Q: What does r2SCAN+rVV10 give for a surface Al atom (bonded to 6 Ni and 2 Al, and to Cl of the adsorbate; 0.1 Å above the adsorbate-free surface's top heavy atom; one of 4 alike) beside intact adsorbed NbCl5 on clean (110) surface of NiAl (adsorbed at a surface density of 1.08 × 10¹⁴ per cm²)?
A: The d$_{min}$(Al–Ni) is 2.49 angstrom, the longest Al-Ni bond distance is 2.64 angstrom, the shortest Al–Al bond length is 2.87 angstrom, the largest bond length d(Al–Al) is 2.90 angstrom and the Al–Cl(ads) bond length is 2.32 angstrom.